Calculations on triclinic Pb₄CaSrO₁₀ (space group P1) with DFT (r2SCAN) yield a calculated minimum vertical band gap of 0.876 eV.
With TPSS, we obtain for tetragonal Rb₂O₈IBr (space group I4̄m2) a direction-averaged hole mass m_h (harmonic mean) of 4.014 m0.
With DFT (r2SCAN), we obtain for Pb2Sn2STe3 (space group P4mm) a median of the energy distribution of optical transitions of 2.108 eV.
Calculations on Na6Si2O7 (space group P2/c) (-1% biaxial strain in the (001) plane) with GW (G₀W₀@r²SCAN) yield a calculated band gap of 6.08 eV.
Calculations on rhombohedral B₇As₃Bi₄ (space group R3m) with DFT (r2SCAN) yield a calculated band gap of 0.00 eV.
Calculations on rhombohedral Al₂Mo₅C₂N (space group R3̄m) with OFR2 yield an electronic density of states near the Fermi level (within about 0.2 eV) of 0.836 states/eV per atom.
With DFT (r2SCAN), we obtain for monoclinic Tl₃RbCs₂I₆ (space group C2/m) ((001)-plane biaxial strain: -3.6%) an E_strain of 5.053 meV atom⁻¹ and an average in-plane stress (σ_xx + σ_yy)/2 (tensile > 0) of -0.453 GPa.
Calculations on tetragonal PdHf (space group P4/nmm) with rev-vdW-DF2 yield an average volume per atom of 18.0 Å³ per atom.
With DFT-PBEsol, we obtain for Na2Ba2UO2S4 (space group P-1) (+4.5% biaxial strain in the (001) plane, other dimensions held) an E_strain of 23.96 meV atom⁻¹ and an average in-plane stress (σ_xx + σ_yy)/2 (tensile > 0) of 3.319 GPa.
With MACE-MPA-0 (machine-learned potential), we obtain for orthorhombic lithium uranate (space group Cmmm) (remark: doubtful: it relaxed to a cell whose proportions differ from the given one's by over 8%) a ΔE_f of -2.79 eV atom⁻¹. When Li2UO4 (α, Pnma) is measured, the formation enthalpy is -463.31 kcal/mol, or -2.8702 eV/atom (298 K, solution-reaction calorimetry).
Calculations on tetragonal MgCaGe₂P₄ (space group I4̄) with r²SCAN+D3(BJ) (remark: doubtful: it includes the strain energy of another functional's geometry) yield a ΔE_f of -0.47 eV atom⁻¹.
Calculations on monoclinic Cu₂PtPdO₄ (space group P2/m) (-3% [001] uniaxial strain) with DFT (r2SCAN) yield an electronic density of states near the Fermi level (within about 0.2 eV) of 0.623 states/eV per atom and an applied uniaxial stress (σ > 0 for tension) of -6.501 GPa.